Relaxed structures from a DFT study of Nb on Zr's site next to Sc on Zr's site in ZrO2 (P21/c)

They can include metastable forms, forms that only their symmetry keeps from distorting, and reference structures, such as a clean host or a free molecule. Many lattices were held, and may come from another functional. Learned potentials proposed many of the starting structures, and made any amorphous part.

A supercell with the defect (1 Nb, 96 O, 1 Sc and 46 Zr atoms, charge -1, net moment 1 μB), relaxed in HSE06:
144
Lattice="-4.2917 -10.4497 -5.2508 4.2917 -10.4497 5.2508 -11.1685 5.2249 5.2802" pbc="T T T"
Zr -3.388 -10.226 -3.728
O -4.949 -9.11 -2.752
O -4.494 -11.798 -2.499
O -4.506 -6.57 -2.497
O -2.622 -14.773 -1.84
O -2.623 -9.564 -1.834
O -7.764 -9.549 -1.823
O -2.687 -4.306 -1.825
Zr -6.052 -10.668 -1.516
Zr -6.056 -5.439 -1.52
Zr -3.809 -13.286 -1.096
Zr -8.964 -8.059 -1.086
Zr -3.786 -8.045 -1.09
O -2.115 -17.378 -0.784
O -7.256 -12.159 -0.774
O -2.102 -12.167 -0.783
O -2.11 -6.952 -0.775
O -12.421 -6.935 -0.766
O -7.259 -6.937 -0.777
O -0.23 -19.627 -0.129
O -5.378 -14.403 -0.113
O -0.226 -14.404 -0.124
O -10.528 -9.181 -0.107
O -5.376 -9.177 -0.112
O -0.228 -9.185 -0.128
O -10.532 -3.959 -0.103
O -5.363 -3.941 -0.122
O -0.227 -3.936 -0.108
O -4.921 -11.719 0.136
O -10.082 -6.497 0.145
O -4.934 -6.485 0.135
O -3.044 -13.965 0.799
O -8.199 -8.738 0.808
O -3.045 -8.743 0.804
O -13.361 -3.511 0.82
O -8.196 -3.515 0.804
O -3.076 -3.492 0.772
Zr -1.337 -18.063 1.104
Zr -6.49 -12.838 1.114
Zr -1.322 -12.848 1.114
Zr -11.652 -7.615 1.118
Zr -6.489 -7.617 1.112
Zr -1.334 -7.597 1.082
Zr -11.657 -2.364 1.148
Zr -6.485 -2.383 1.106
Zr -1.338 -2.401 1.088
Zr -4.246 -15.452 1.537
Zr 0.921 -15.449 1.537
Zr -9.401 -10.228 1.545
Zr -4.232 -10.227 1.541
Zr 0.909 -10.223 1.521
Zr -9.403 -4.994 1.548
Zr -4.247 -5.004 1.532
Zr 0.891 -5.005 1.503
Zr -4.236 0.218 1.531
O -2.541 -16.575 1.846
O -7.691 -6.123 1.849
O -2.539 -6.114 1.845
O -2.533 -0.901 1.848
O -7.691 -11.35 1.854
O -2.52 -11.361 1.85
O -12.85 -6.129 1.862
O -7.682 -0.895 1.851
O -5.813 -14.332 2.515
O -0.672 -14.331 2.516
O -10.963 -9.105 2.524
O -5.803 -9.111 2.516
O -0.654 -9.11 2.503
O -10.976 -3.882 2.527
O -5.812 -3.883 2.51
O -0.669 -3.881 2.507
O -5.803 1.343 2.513
O -5.362 -17.019 2.767
O -10.512 -11.788 2.776
O -5.358 -11.796 2.764
O -0.154 -11.796 2.756
O -10.514 -6.567 2.773
O -5.36 -6.57 2.764
O -0.211 -6.561 2.76
O -10.492 -1.346 2.754
O -5.352 -1.343 2.766
O -8.631 -14.771 3.437
O -3.484 -14.78 3.429
O -8.63 -9.55 3.434
O -3.467 -9.562 3.432
O 1.684 -9.523 3.402
O -8.638 -4.319 3.432
O -3.476 -4.315 3.418
O -8.624 0.901 3.437
Zr -6.923 -10.676 3.746
Zr -1.739 -10.701 3.736
Zr -6.932 -5.443 3.741
Zr -1.771 -5.446 3.734
Sc -12.098 -0.208 3.741
Zr -6.924 -0.223 3.74
Zr -6.929 -15.9 3.75
Zr -12.083 -10.671 3.753
Zr -12.077 -5.449 3.754
Zr 0.471 -8.058 4.15
Zr -9.832 -13.281 4.178
Zr -4.681 -13.287 4.171
Nb 0.495 -13.32 4.164
Zr -9.828 -8.059 4.176
Zr -4.669 -8.073 4.167
Zr -9.853 -2.804 4.168
Zr -4.675 -2.833 4.165
Zr -9.852 2.371 4.172
O -8.123 -12.161 4.484
O -2.972 -12.164 4.477
O 2.121 -12.126 4.463
O -8.12 -6.937 4.477
O -2.97 -6.937 4.473
O -8.114 -1.714 4.477
O -6.242 -9.184 5.143
O -1.084 -9.184 5.132
O -6.238 -3.956 5.142
O -10.95 -11.721 5.403
O -5.793 -11.72 5.388
O -0.629 -11.719 5.389
O -10.94 -6.497 5.401
O -5.788 -6.495 5.397
O -0.641 -6.494 5.388
O -10.915 -1.288 5.425
O -5.786 -1.27 5.395
O -10.968 3.959 5.398
O 1.246 -8.738 6.042
O -9.058 -8.73 6.062
O -3.912 -8.737 6.059
O -9.058 -3.511 6.058
O -3.906 -3.514 6.055
O -9.055 1.703 6.06
Zr -7.347 -7.615 6.381
Zr -2.207 -7.62 6.366
Zr -7.363 -2.389 6.372
Zr -5.128 -10.237 6.814
Zr -5.112 -5.003 6.798
O -8.567 -11.344 7.106
O -8.542 -6.114 7.108
O -3.399 -6.124 7.104
O -8.55 -0.896 7.112
O -6.656 -9.081 7.768
O -6.671 -3.875 7.774
O -6.22 -6.555 8.032
Zr -7.801 -5.449 9.003
